DFT results

wurtzite gallium mononitride (space group #186), Beᵢ–Mn_Ga, charge +1, Cs symmetry, local vibrational mode: the 3rd highest of 7, mostly of atoms other than the defect's Be, in a phonon gap; DFT (r2SCAN); fraction of the mode's kinetic energy on an N atom 1.66 Å from the defect's Be (larger fraction of 2 such atoms): 0.26; fractional contribution to the mode's kinetic energy from the smaller contributor of 2 nitrogen atoms 1.66 Å from the defect's beryllium: 0.23; mode kinetic energy fraction on N at 1.73 Å from the defect's Be: 0.15; fraction of the mode's kinetic energy on a nearby N atom: 0.09; mode kinetic energy fraction on the defect Be: 0.06
monoclinic ZrO2 (space group P21/c), Ge on Zr's site next to Si on Zr's site, charge 0, C1 symmetry, local vibrational mode: the highest of 2, mainly a stretch of O-Si; DFT (r2SCAN); mode kinetic energy fraction on O at 1.64 Å from the defect's Si: 0.70; mode kinetic energy fraction on the defect Si: 0.20; mode kinetic energy fraction on O at 1.71 Å from the defect's Si: 0.05
zinc-blende ZnSe (space group F-43m), Li on Zn's site next to a vacancy of Se, charge +1, C3v symmetry, local vibrational mode: the only one, 2-fold degenerate; DFT (r2SCAN) (remark: the structure may be metastable in r2SCAN); mode kinetic energy fraction on the defect Li: 0.94
α-quartz germanium(IV) oxide (space group #152), Hᵢ–V_O, charge -1, C2 symmetry, local vibrational mode: the 4th highest of 4, in a phonon gap; DFT (r2SCAN) (remark: the structure may be metastable in r2SCAN); mode kinetic energy fraction on O at 0.97 Å from the defect's H: 0.31; mode kinetic energy fraction on the defect H: 0.31; modal KE fraction (nearby O, higher value of 2): 0.08; modal KE fraction (nearby O, lower value of 2): 0.05; angle between the c axis and the displacement of the defect H atom: 42 °
4H-carborundum (space group #186), pair made of Si-site vanadium and a Si-on-C antisite, 4H polytype, charge +3, Cs symmetry, local vibrational mode: the 3rd highest of 4, mostly of atoms other than the defect's Si, in a phonon gap; DFT (r2SCAN); fraction of the mode's kinetic energy on a C atom 1.92 Å from the defect's Si atom (larger fraction of 2 such atoms): 0.42; modal KE fraction (nearby C, higher value of 2): 0.17; fraction of the mode's kinetic energy on a C atom 1.92 Å from the defect's Si atom (smaller fraction of 2 such atoms): 0.11; modal KE fraction (nearby C, lower value of 2): 0.04; mode kinetic energy fraction on the defect Si: 0.03
2H-tungsten(IV) selenide, V_W–O_Se, 2H polytype, at the measured lattice, charge -3, Cs symmetry, local vibrational mode: the highest of 4; DFT (r2SCAN); mode kinetic energy fraction on the defect O: 0.93; fraction of the mode's kinetic energy on a W atom 1.95 Å from the defect's O atom (larger fraction of 2 such atoms): 0.03; fraction of the mode's kinetic energy on a W atom 1.95 Å from the defect's O atom (smaller fraction of 2 such atoms): 0.03; angle between the c axis and the displacement of the defect O atom: 37 °
bixbyite In2O3 (space group Ia-3), Mo on In's site next to interstitial O, charge 0, C1 symmetry, local vibrational mode: the highest of 6; DFT (r2SCAN); mode kinetic energy fraction on the defect O: 0.61; modal KE fraction (O neighbor, 2.39 Å from defect O): 0.17; modal KE fraction (O neighbor, 2.49 Å from defect O): 0.06; fraction of the mode's kinetic energy on a Mo atom 1.82 Å from the defect's O atom: 0.05; modal KE fraction (O neighbor, 2.31 Å from defect O): 0.03; modal KE fraction (O neighbor, 2.65 Å from defect O): 0.03
zinc-blende GaAs (space group F-43m), O on As's site next to interstitial H, charge 0, C3v symmetry, local vibrational mode: the 2nd highest of 4, shared by the defect's O and H, 2-fold degenerate; DFT (r2SCAN) (remark: the cell may be too small); mode kinetic energy fraction on the defect H: 0.73; mode kinetic energy fraction on the defect O: 0.21
theta-aluminum(III) oxide, Hᵢ–Hf_Al, charge -1, Cs symmetry, local vibrational mode: the 2nd highest of 3; DFT (r2SCAN); mode kinetic energy fraction on the defect H: 0.96
zinc-blende indium monophosphide, Si_In–O_P, charge +2, Cs symmetry, local vibrational mode: the 4th highest of 7 found about its light atoms; DFT (r2SCAN) (remark: the defect has a further local mode, which wasn't calculated; may lie within the host's longitudinal optical band); mode kinetic energy fraction on the defect Si: 0.19; fraction of the mode's kinetic energy on a P atom 2.32 Å from the defect's Si atom (larger fraction of 2 such atoms): 0.17; fraction of the mode's kinetic energy on a P atom 2.32 Å from the defect's Si atom (smaller fraction of 2 such atoms): 0.17; fraction of the mode's kinetic energy on a P atom 2.40 Å from the defect's Si atom: 0.10; mode kinetic energy fraction on the defect O: 0.09
diamond-cubic germanium, N_Ge–C_Ge, at the measured lattice, charge -3, C1 symmetry, local vibrational mode: the highest of 5, mainly a stretch of C-N; DFT (r2SCAN); mode kinetic energy fraction on the defect N: 0.51; mode kinetic energy fraction on the defect C: 0.49; displacement angle θ relative to ⟨110⟩ (defect N): 20 °
zinc telluride (space group #216), P_Te–Al_Zn, charge 0, C3v symmetry, local vibrational mode: the 5th highest of 6 found about its light atoms, mostly of atoms other than the defect's P and Al, in a phonon gap; DFT (r2SCAN) (remark: the defect has a further local mode, which wasn't calculated; further local modes may be missing); kinetic energy fraction of the mode localised on the largest contributor of the 3 Zn neighbours at 2.36 Å from the defect P: 0.16; kinetic energy fraction of the mode localized on the 2nd largest contributor of the 3 Zn neighbors at 2.36 Å from the defect P: 0.15; 3rd highest kinetic energy distribution (KED) fraction among the 3 zinc atoms 2.36 Å from the defect's phosphorus: 0.13; modal KE fraction (nearby Te, maximum of 4 values): 0.11; fractional contribution of a nearby tellurium atom to the kinetic energy of the mode (2nd highest of 4 such contributions): 0.10; squared amplitude of the normalized mass-weighted eigenvector on a nearby Te atom (3rd largest value among 4 such atoms): 0.10
cuprite (red copper oxide), Zn_Cu–N_O, charge 0, C3v symmetry, local vibrational mode: the highest of 2, mainly a stretch of Zn-N; DFT (r2SCAN); mode kinetic energy fraction on the defect N: 0.67; fraction of the mode's kinetic energy on a Zn atom 1.83 Å from the defect's N atom: 0.18; fraction of the mode's kinetic energy on a nearby O atom: 0.10; displacement angle θ relative to ⟨111⟩ (defect N): 7 °
HfZrO4 (space group Pc), Si on Hf's site next to interstitial O, polar orthorhombic phase, Hf and Zr in alternate (001) planes, charge +2, at a 4-fold site of O, C1 symmetry, local vibrational mode: the 5th highest of 5, mainly a stretch of O-Si; DFT (r2SCAN) (remark: may lie within the host's longitudinal optical band); mode kinetic energy fraction on O at 1.65 Å from the defect's Si: 0.41; mode kinetic energy fraction on O at 1.63 Å from the defect's Si: 0.27; mode kinetic energy fraction on the defect Si: 0.12; mode kinetic energy fraction on O at 1.64 Å from the defect's Si: 0.11
c-boron nitride, V_N–C_N, charge +2, Cs symmetry, local vibrational mode: the only one, mainly a stretch of B-C; DFT (r2SCAN) (remark: may lie within the host's longitudinal optical band); mode kinetic energy fraction on the defect C: 0.40; fraction of the mode's kinetic energy on a B atom 1.48 Å from the defect's C atom: 0.40; displacement angle θ relative to ⟨111⟩ (defect C): 27 °
α-quartz silicon(IV) oxide, V_Si–S_O, charge 0, C1 symmetry, local vibrational mode: the 2nd highest of 2, mostly of atoms other than the defect's S, in a phonon gap; DFT (r2SCAN) (remark: the defect's name may not fit its relaxed structure); fraction of the mode's kinetic energy on an O atom 1.61 Å from the defect's S (larger fraction of 2 such atoms): 0.24; modal KE fraction (nearby O, higher value of 2): 0.20; fractional contribution to the mode's kinetic energy from the smaller contributor of 2 oxygen atoms 1.61 Å from the defect's sulfur: 0.17; fraction of the mode's kinetic energy on a nearby Si atom: 0.12; mode kinetic energy fraction on the defect S: 0.06; modal KE fraction (nearby O, lower value of 2): 0.05
B1 magnesium monoxide, N_O–B_Mg, charge 0, Cs symmetry, local vibrational mode: the 3rd highest of 4; DFT (r2SCAN); mode kinetic energy fraction on the defect N: 0.29; fraction of the mode's kinetic energy on an O atom 1.47 Å from the defect's B (larger fraction of 2 such atoms): 0.27; fractional contribution to the mode's kinetic energy from the smaller contributor of 2 oxygen atoms 1.47 Å from the defect's boron: 0.27; mode kinetic energy fraction on the defect B: 0.10; displacement angle θ relative to ⟨111⟩ (defect N): 22 °
wurtzite aluminium nitride (space group #186), Mg_Al–B_Al, charge +1, Cs symmetry, local vibrational mode: the highest of 2, mainly a stretch of N-B; DFT (r2SCAN); mode kinetic energy fraction on the defect B: 0.62; mode kinetic energy fraction on N at 1.48 Å from the defect's B: 0.30; angle between the c axis and the displacement of the defect B atom: 14 °
2H-moly disulfide, Ti_Mo–N_S, 2H polytype, at the measured lattice, charge -1, Cs symmetry, local vibrational mode: the 3rd highest of 5; DFT (r2SCAN); mode kinetic energy fraction on the defect N: 0.91; fraction of the mode's kinetic energy on a Mo atom 1.99 Å from the defect's N atom: 0.03; fraction of the mode's kinetic energy on a Mo atom 1.98 Å from the defect's N atom: 0.02; angle between the c axis and the displacement of the defect N atom: 89 °
zinc-blende gallium monophosphide, Hᵢ–O_P, charge +2, Cs symmetry, local vibrational mode: the 2nd highest of 4, a bend or wag of H across its bond to O; DFT (r2SCAN); mode kinetic energy fraction on the defect H: 0.96; mode kinetic energy fraction on the defect O: 0.04; displacement angle θ relative to ⟨110⟩ (defect H): 0 °
cubic diamond (carbon), Cᵢ–Sn_C, charge -1, Cs symmetry, local vibrational mode: the 3rd highest of 5 found about its light atoms, mostly of atoms other than the defect's C; DFT (r2SCAN) (remark: the defect has a further local mode, which wasn't calculated); fraction of the mode's kinetic energy on one C atom 1.39 Å from the defect C atom: 0.43; modal KE fraction (nearby C, maximum of 4 values): 0.25; fractional contribution of a nearby carbon atom to the kinetic energy of the mode (2nd highest of 4 such contributions): 0.17; fraction of the mode's kinetic energy on one C atom 1.32 Å from the defect C atom: 0.06; squared amplitude of the normalized mass-weighted eigenvector on a nearby C atom (3rd largest value among 4 such atoms): 0.02; fraction of the mode's kinetic energy on a nearby C atom (4th largest contribution among 4 such atoms): 0.02
monoclinic hafnium(IV) oxide, La_Hf–C_O, charge 0, at a 4-fold site of O, C1 symmetry, local vibrational mode: the highest of 2, mainly a stretch of O-C; DFT (r2SCAN); mode kinetic energy fraction on the defect C: 0.57; mode kinetic energy fraction on O at 1.41 Å from the defect's C: 0.42
c-boron monoarsenide, Hᵢ–C_As, charge 0, C3v symmetry, local vibrational mode: the 9th highest of 9, degenerate, in a phonon gap; DFT (r2SCAN); fraction of the mode's kinetic energy on a B atom 1.42 Å from the defect's H atom: 0.35; mode kinetic energy fraction on the defect C: 0.29; kinetic energy fraction of the mode localised on the largest contributor of the 3 B neighbours at 1.70 Å from the defect C: 0.10; kinetic energy fraction of the mode localized on the 2nd largest contributor of the 3 B neighbors at 1.70 Å from the defect C: 0.05; 3rd highest kinetic energy distribution (KED) fraction among the 3 boron atoms 1.70 Å from the defect's carbon: 0.04; displacement angle θ relative to ⟨110⟩ (defect C): 9 °